DFT results

Within hybrid DFT (HSE06), trigonal KMgHF2 [P-3m1, trigonal] is found to have a calculated band gap Eg of 6.22 eV.
tetragonal RbLuF4 [P4/mbm, tetragonal] was studied in DFT (r2SCAN), where its ΔHf equals -3.86 eV per atom.